DFT results

At the HISS level, N-on-O substitutional defect near the amorphous HfO2/amorphous InGa3Zn2O8 heterointerface (at a depth of 1.5 Å in amorphous InGa3Zn2O8 from interface 1, with 2 Ga and 1 Hf nearest neighbors) (remark: one site in one model; the glass itself may hold the carrier; includes a wider rearrangement of the stack; not converged with the cell's size; the same calculation in HSE06 missed its lab check) shows a (+1/-1) charge transition level above the VBM of amorphous InGa3Zn2O8 of 3.30 eV.